Within LDA, Ag2CuSbSe4 [Fmm2] is found to have a N(E) within ~0.4 eV of EF of 0.420 states/eV per atom.
Within LDA, Pd4Ir4Si3Ge [I4mm] is found to have a N(E) within ~0.4 eV of EF of 0.551 states/eV per atom.
the magnesium vanadium oxide MgV5O12 [C2] (+2% axial strain along [100] at fixed cross-section) was studied in PBEsol, where its N(E) within ~0.4 eV of EF equals 0.373 states/eV per atom, its spin polarisation in the vicinity of the Fermi level equals 49.89 %, its maximum spin magnetic moment on a single atom equals 1.404 Bohr magnetons, its strain energy Es equals 1.955 meV/atom and its uniaxial stress (tension positive) equals 2.362 GPa.
the manganese tin selenide MnSnSe4 [P2/m] (spiral magnetic structure, 90° turn angle) was studied in r2SCAN+rVV10, where its N(E) within ~0.4 eV of EF equals 0.225 states/eV per atom and its maximum spin magnetic moment on a single atom equals 3.289 Bohr magnetons.